{"formula": "amorphous indium gallium oxide with an atomic In:Ga ratio of 2:1", "case": "O atom (bonded to 4 In at 2.13 to 2.27 Å), undefected host, quenched structure no. 3", "xc": "r2SCAN", "remark": "such values missed their lab check; a learned potential made the glass; the sign means little, as η is near 1", "¹⁷O quadrupolar coupling constant C_Q [MHz]": 2.80, "η (EFG)": 0.96}
{"formula": "ZrHfO₄", "sg": "P2₁", "case": "barium substitutional on zirconium (Ba_Zr), atomically ordered alloy", "xc": "HSE06", "remark": "the host's gap may be too narrow", "(−2/0) thermodynamic transition level above the valence band edge [eV]": 1.58, "(−2/0) thermodynamic transition level below the conduction band edge [eV]": 4.16}
{"formula": "CH₃CH(CH₃)CH₃ formation on Al/Ru-terminated RuAl(110) via Al(CH₃CH(CH₂)CH₃) + H → Al + CH₃CH(CH₃)CH₃ (all species adsorbed)", "xc": "harmonic transition-state theory on RPBE//rev-vdW-DF2", "log10(k_f/s⁻¹) at 200 °C, per site at unit coverages": -7.2, "log10(k_f/s⁻¹) at 300 °C, per site at unit coverages": -3.7, "log10(k_f/s⁻¹) at 400 °C, per site at unit coverages": -1.2, "base-10 logarithm of the per-site reverse rate constant in s⁻¹ at 300 °C and unit coverages": 0.7}
{"formula": "Al₃InAs₄", "sg": "P4̄3m", "case": "nickel substitutional on aluminum (Ni_Al), ordered compound, μ_i set to the pure elements", "xc": "HSE06", "remark": "a hybrid suits this metal reservoir poorly; not checked against measurements", "defect formation enthalpy with the Fermi energy at midgap [eV]": 1.42, "stable charge state q at midgap E_F [e]": -1, "formation energy (charge 0, Fermi level at VBM) [eV]": 2.25, "formation energy (charge -1, Fermi level at VBM) [eV]": 2.49, "formation energy (charge -2, Fermi level at VBM) [eV]": 4.25}
{"formula": "amorphous In-Ga-Zn oxide (In:Ga:Zn = 1:4:1)", "case": "O atom (bonded to 2 In, 1 Ga and 1 Zn; 2.97 Å from the defect) at an O vacancy (charge 0; the missing O was bonded to 2 Ga and 1 Zn; nearest metals Zn at 1.3 Å, Ga at 1.5 Å, Ga at 2.9 Å, Ga at 3.2 Å and Ga at 3.3 Å)", "xc": "LAK on r2SCAN geometries", "remark": "such values missed their lab check; a learned potential made the glass", "¹⁷O quadrupolar coupling constant C_Q [MHz]": -2.25}
{"formula": "corundum (Al₂O₃)", "case": "hafnium–germanium defect pair (Hf_Al–Ge_Al), charge -1, spin 1/2, about C3 symmetry, nucleus: Al with 6 O at 1.85 to 1.98 Å, 4.73 Å from the atom with the most spin, mean of 3 alike", "xc": "HSE06", "remark": "the isotropic part lacks core polarization", "aluminum-27 A-tensor principal value closest to zero [MHz]": 4.62, "²⁷Al principal hyperfine constant A_ii (middle in magnitude) [MHz]": 4.70, "largest-magnitude principal value of the ²⁷Al hyperfine tensor [MHz]": 5.74}
{"formula": "amorphous indium gallium oxide with an atomic In:Ga ratio of 1:5", "case": "O atom (neighbours Ga at 1.85 Å (which has 4 O), Ga at 1.87 Å (4 O), Ga at 2.04 Å (5 O); 2.33 Å from the defect) at interstitial H (charge -1; as H on metal; nearest metals Ga at 1.5 Å, Ga at 2.7 Å, Ga at 2.9 Å, In at 3.2 Å and Ga at 3.3 Å)", "xc": "r2SCAN", "remark": "such values missed their lab check; a learned potential made the glass; usually not the lowest form at this charge; includes a lasting rearrangement of the glass", "¹⁷O quadrupolar coupling constant C_Q [MHz]": 5.13, "η (EFG)": 0.63}
{"formula": "threefold-coordinated Ga atom with one dangling bond and three N neighbours, near the interface between SiO₂ and the polar faces of GaN", "case": "0.7 Å into the GaN from interface 1, the Ga face, (0001), of GaN against SiO2, total charge 0, reaction: among the atoms of Ga-H + NH3, a step that breaks Ga-H and N-H and forms Ga-N and H-H", "xc": "r2SCAN+rVV10", "remark": "one path at one site in one model; a more direct path may be much lower; not checked against measurements", "transition-state energy E_TS referenced to the isolated neutral passivated dangling bond and NH₃(g) [eV]": -0.27}
{"formula": "F-43m BP containing 6.7×10²⁰ cm⁻³ of O_P defects (1.56% of P sites)", "case": "neutral dopants in a periodic supercell, lattice constants fixed at the undoped r2SCAN values, 3m site symmetry, without SOC", "xc": "TASK on r2SCAN geometries", "remark": "not checked against measurements", "calculated VBM-referenced mean energy of the in-gap impurity band (IB) for majority spin [eV]": 0.55, "calculated lower edge of the majority-spin in-gap impurity band relative to the VBM [eV]": 0.41, "calculated in-gap impurity band (IB) upper edge for majority spin (VBM = 0) [eV]": 0.60, "proportion of majority-spin in-gap impurity band states occupied by electrons [%]": 100, "percentage oxygen character of the dopant-induced in-gap band in the majority spin channel [%]": 6, "contribution from the neighbours of O to the impurity band in the band gap (majority spin) [%]": 40}
{"formula": "amorphous In-Ga-Zn oxide (In:Ga:Zn = 4:1:1)", "case": "Zn atom (bonded to 4 O; 3.10 Å from the defect) at an O vacancy holding one H (charge -1; as H on metal; the missing O was bonded to 1 In and 2 Ga; nearest metals Ga at 1.6 Å, In at 1.7 Å, Ga at 2.1 Å, In at 3.5 Å and In at 3.6 Å)", "xc": "r2SCAN", "remark": "such values missed their lab check; a learned potential made the glass; it may ionize in a larger cell; metals trap two of the electrons, and in HSE06 such forms are almost never as stable as charge +1; the sign means little, as η is near 1", "QCC C_Q for Zn-67 [MHz]": -21.4, "η (EFG)": 0.92}
{"formula": "surface decomposition of SiI₃OCH₃* to SiI₂OCH₃* + I* on the Si termination of NbSi₂(101̄2)", "xc": "harmonic transition-state theory on RPBE//rev-vdW-DF2", "remark": "further bonds break past the saddle; the reactant is unbound in this method, so this means little", "log₁₀ of the forward rate constant k_f (s⁻¹) at 200 °C": 11.0, "log₁₀ of the forward rate constant k_f (s⁻¹) at 300 °C": 11.3, "log₁₀ of the forward rate constant k_f (s⁻¹) at 400 °C": 11.6}
{"formula": "amorphous SiO₂ surface with 4.1 OH groups per nm²", "case": "band of the Hf-N stretch of N bonded to two C and Hf (mixed with the rock of CH3 bonded to N; symmetric N-C stretch of CH3 bonded to N; the higher in wavenumber of 2 such; one mode per cell) at the reacting site before the step O-H* + O-Hf(C5H5)(NMe2)2* → (O)2Hf(C5H5)(NMe2)* + HNMe2 (earlier: HfCp(NMe2)3 binds at O-H and loses NMe2 as HNMe2), in-plane cell area of 1.5 nm²", "xc": "rev-vdW-DF2", "remark": "not checked against measurements; one small patch, and a learned potential made the glass", "surface-normal component of the infrared intensity per cell [km/mol]": 0.6}
{"formula": "an O vacancy with added H and OH near the interface of SiO2 on the polar faces of 4H-SiC", "case": "0.9 Å into the amorphous SiO2 from interface 1, the Si face, (0001), of 4H-SiC against SiO2", "xc": "r2SCAN", "remark": "one site in one model; this method missed its lab check", "O-H bond length, charge state +1 [angstrom]": 1.009, "harmonic-approximation O-H stretch wavenumber ν̃ at q = +1 [cm-1]": 2920, "harmonic O-D stretch wavenumber at charge state +1 [cm-1]": 2126}
{"formula": "gaseous Cr(CO)5(OH2)", "case": "name: aquapentacarbonylchromium", "xc": "B2GP-PLYP-D3(BJ)//ωB97X-D3(BJ)", "remark": "not checked against measurements; the double hybrid and the other functionals disagree; spin-contaminated", "vertical electron affinity (VEA) [eV]": -0.16}
{"formula": "amorphous gallium zinc oxide with an atomic Ga:Zn ratio of 1:1", "case": "Zn atom (bonded to 3 O and 1 H; to 4 O without the defect; 1.94 Å from the defect) at an O vacancy holding one H (charge +1; as H on metal; the missing O was bonded to 2 Ga and 1 Zn; nearest metals Ga at 1.8 Å, Zn at 2.1 Å, Ga at 2.8 Å, Zn at 2.9 Å and Ga at 3.2 Å)", "xc": "r2SCAN", "remark": "such values missed their lab check; a learned potential made the glass", "QCC C_Q for Zn-67 [MHz]": 36.0, "η (EFG)": 0.37}
{"formula": "Mg-doped tetragonal (P42/nmc) HfO₂ with Mg on 6.25% of cation sites and compensating vacancies on 3.12% of O sites", "case": "ε_xx = ε_yy = 0% referred to the polar phase's (111) plane, this phase's own lowest-energy orientation, one SQS realization, Hf₃₀Mg₂O₆₂", "xc": "PBEsol", "remark": "the same calculation in r2SCAN+rVV10 missed its lab check; the tetragonal cell is distorted, and is tetragonal only on average", "energy relative to the polar orthorhombic Pca2_1 film [meV per formula unit]": 15.3}
{"formula": "Ga diffusion within the Σ5 symmetric tilt grain boundary with (310) boundary plane and [001] tilt axis in fcc Rh", "xc": "RPBE", "remark": "the same calculation in r2SCAN missed its lab check", "activation energy for migration of the Ga–vacancy pair on Rh sites along [001] [eV]": 0.83, "activation energy for migration of the Ga–vacancy pair on Rh sites along [13̄0] [eV]": 0.89, "barrier to gallium migration by an interstitial or interstitialcy mechanism along [13̄0] [eV]": 0.86}
{"formula": "molybdenum solute at the Σ7 CSL symmetric tilt boundary (321)[1̄11] in fcc iridium", "case": "Ir substitutional site, 2.0 Å off the boundary plane, 1 solute/0.83 nm²", "xc": "r2SCAN", "remark": "this method missed its lab check", "segregation energy ΔE_seg from a bulk Ir substitutional site (negative if bound) [eV]": -0.01}
{"formula": "amorphous Ga-Zn oxide (Ga:Zn = 2:1)", "case": "Zn atom (bonded to 4 O at 1.94 to 2.03 Å), defect-free, quenched sample 3", "xc": "HSE06 on r2SCAN geometries", "remark": "such values missed their lab check; a learned potential made the glass", "QCC C_Q for Zn-67 [MHz]": -19.6}
{"formula": "interstitial Rh in amorphous As₂Se₃", "case": "lowest-energy site per supercell, averaged over supercells", "xc": "r2SCAN", "remark": "not checked against measurements; a learned potential made the glass; the guest binds to a flaw of the glass in some cells", "(+1/+3) thermodynamic transition level above the valence band edge [eV]": 0.04, "(−1/+1) thermodynamic transition level above the valence band edge [eV]": 0.63}
{"formula": "F-terminated Si(100)-(2×1) (one F per dimer atom)", "case": "Sn atom (bonded to 4 N) of intact adsorbed Sn(NMe2)4, surface coverage 0.85 nm⁻²", "xc": "r2SCAN on r2SCAN+rVV10 geometries", "remark": "at best metastable, as a reacted form is lower; less sure, as electrons probably drifted into a level that the hole pulls down", "net Bader charge of the core-ionized tin atom, core-hole charge included [e]": 2.24, "Bader electrons gained by the adsorbate upon core-hole creation (overestimates the charge transfer)": 0.16}
{"formula": "initially clean Cu(110) surface with N at a coverage of 11.2 × 10¹⁴ cm⁻²", "case": "recoil ejection of N from the surface, outermost surface N, 4-fold coordinated to Cu, one run after a 6.331 eV kick straight out along the normal, lateral cell area 0.72 nm², 0 K", "xc": "r2SCAN molecular dynamics", "E_⊥(N) at t = 5.9 fs [eV]": 5.40, "E_⊥(N) at t = 12.77 fs [eV]": 3.29, "E_⊥(N) at t = 20.36 fs [eV]": 1.68, "E_⊥(N) at t = 33.13 fs [eV]": 0.99, "E_⊥(N) at t = 48.68 fs [eV]": 0.73, "E_⊥(N) at t = 65.52 fs [eV]": 0.61}
{"formula": "monoclinic ZrO₂", "sg": "P2₁/c", "case": "strontium substitutional on zirconium (Sr_Zr), total spin moment of 1 μB in the -1 charge state and 0 μB in the -2 charge state", "xc": "HSE06 + one-dimensional multiphonon theory", "remark": "one charge is never the lowest (negative U); the host also self-traps holes; from an extrapolated curve; near or past the s-wave limit, so it only shows fast capture; such values missed their lab check badly, and real capture can be far faster", "direct multiphonon hole capture cross-section at room temperature, charge state -2 [cm²]": 7.4e-14, "direct multiphonon hole capture cross-section at 150 K, charge state -2 [cm²]": 1.6e-13, "direct multiphonon hole capture cross-section at 450 K, charge state -2 [cm²]": 4.5e-14, "C_p (300 K, direct multiphonon capture, defect charge q = -2 before capture) [cm³/s]": 4.8e-07, "E_a of the hole-capture cross-section σ_p(T) around 300 K (initial charge state q = -2) [eV]": -0.03}
{"formula": "2H-MoSe₂", "sg": "P6₃/mmc", "case": "carbon interstitial (Cᵢ)", "xc": "r2SCAN+rVV10", "nearest-neighbour distance d_NN of C (neighbour: Se), charge +1 [angstrom]": 1.81}